DFT results

Compound & Space group & Case & Theory & Remark & Surface energy [J/m2] \\
\hline
monoclinic Au5Zn2Al2 intermetallic & C2/m & (001)-oriented surface, 10.4 Å film & rev-vdW-DF2 & doubtful: it includes the strain energy of another functional's geometry & 0.8 \\
hexagonal YCuZn intermetallic & P-62m & (10-10)-oriented surface, 6.1 Å film & PET-MAD-S 1.6 (machine-learned potential) & - & 1.6 \\
tetragonal CoPt4Ni intermetallic & P4/mmm & (110)-oriented surface, 7.7 Å film & PBEsol & - & 2.4 \\
trigonal Ga3N2P(11-20) surface & P3m1 & 5.1 Å film & LDA & doubtful: it includes the strain energy of another functional's geometry & 1.1 \\
rhombohedral CaPdCuGa intermetallic & R3m & (11-20)-oriented surface, 12.8 Å film & r²SCAN & - & 1.1 \\
LuZnSn2 & P4/nmm & (100) surface, 8.5 Å film & r²SCAN & - & 0.9 \\
Ca2Ir2Ni & Immm & (100) surface, 6.5 Å film & r²SCAN & - & 1.5 \\
orthorhombic YCoAl2 intermetallic & Cmcm & (001)-oriented surface, 14.0 Å film & PBEsol & - & 1.8 \\
hexagonal TiCuAl intermetallic & P-6m2 & (11-20)-oriented surface, 6.3 Å film & HSE06 & doubtful: it includes the strain energy of another functional's geometry & 1.9 \\
Ti5CN4 & I4/mmm & (110) surface, 4.2 Å film & PBEsol & - & 1.7 \\
monoclinic Ba2HgO2Br2(010) surface & C2/m & 10.6 Å film & MACE-MPA-0+D3(BJ) (machine-learned potential) & - & 0.6 \\
B2 HfRu(110) surface & Pm-3m & 4.5 Å film & r²SCAN & - & 2.4 \\
KTl & P63/mmc & (11-20) surface, 10.7 Å film & r²SCAN & - & 0.3 \\
monoclinic Cu2ZrS3 (copper zirconium sulfide) & C2/m & (100)-oriented surface, 9.1 Å film & WC & doubtful: it includes the strain energy of another functional's geometry & 0.4 \\
tetragonal MoCo3Ni4 intermetallic & I4/mmm & (100)-oriented surface, 5.2 Å film & HSE06 & doubtful: it includes the strain energy of another functional's geometry & 2.0 \\
monoclinic Rb2TiBr4I2(001) surface & C2/m & 12.4 Å film & PET-OMAD-S (machine-learned potential) & - & 0.0 \\
tetragonal Cu2MnSiS4(100) surface & I-42m & 13.2 Å film & PET-OMat-S (machine-learned potential) & - & 0.9 \\
MnRh2Al & Fm-3m & (110) surface, 8.4 Å film & r²SCAN & - & 2.1 \\
hexagonal Ru5Ir intermetallic & P-62m & (10-10)-oriented surface, 4.0 Å film & SCAN+rVV10 & doubtful: it includes the strain energy of another functional's geometry & 3.7 \\
YCuSTe & P21/c & (010) surface, 3.7 Å film & HSE06 & - & 0.6 \\
tetragonal Hf5MnSb2 (hafnium manganese antimonide) & I4/mcm & (101)-oriented surface, 4.9 Å film & r²SCAN & doubtful: it includes the strain energy of another functional's geometry & 1.5 \\
TaCo2B4 & Immm & (001) surface, 12.4 Å film & HSE06 & doubtful: it includes the strain energy of another functional's geometry & 3.1 \\
hexagonal Ti3Co2Au3 intermetallic & P-62m & (10-10)-oriented surface, 17.6 Å film & HSEsol & doubtful: it includes the strain energy of another functional's geometry & 2.8 \\
trigonal BaYPt2P2 (barium yttrium platinum phosphide) & P-3m1 & (11-20)-oriented surface, 8.2 Å film & WC & doubtful: it includes the strain energy of another functional's geometry & 1.3 \\
trigonal Ba2MgSn6 intermetallic & P-3m1 & (11-20)-oriented surface, 6.9 Å film & r²SCAN & - & 0.5 \\
monoclinic HgP2 (mercury phosphide) & Cm & (11-20)-oriented surface, 8.3 Å film & HISS+SOC & doubtful: it includes the strain energy of another functional's geometry & 0.6 \\
hexagonal Hf4AuSnN2 (hafnium gold tin nitride) & P-6m2 & (11-20)-oriented surface, 8.1 Å film & PBEsol & - & 1.9 \\
SrMgGe & Pnma & (001) surface, 12.7 Å film & HSE06 & - & 0.7 \\
RbHgBiBr6 & P312 & (11-20) surface, 14.6 Å film & r²SCAN & doubtful: the cells may differ in a second way, such as a distortion that only some of them made, so their differences needn't come from the stated change & 0.1 \\
tetragonal Y3CuZn2 intermetallic & P4/mmm & (101)-oriented surface, 9.9 Å film & PBEsol & - & 1.4 \\
rhombohedral CaPdAgZn intermetallic & R3m & (11-20)-oriented surface, 6.6 Å film & HSE06 & doubtful: it includes the strain energy of another functional's geometry & 0.9 \\
orthorhombic BaPt3As (barium platinum arsenide) & Cmcm & (100)-oriented surface, 12.7 Å film & HSE12s & doubtful: it includes the strain energy of another functional's geometry & 0.8 \\